Simulation summary

- tetragonal In2Ag4Gd in I4/mmm: DFT (r2SCAN) formation energy from the elements -0.2 eV per atom